Calculated properties

| Formula | Space group | Theory | Bulk modulus [GPa] |
|---|---|---|---|
| Hf2Zn | I4/mmm, tetragonal | r²SCAN | 118 |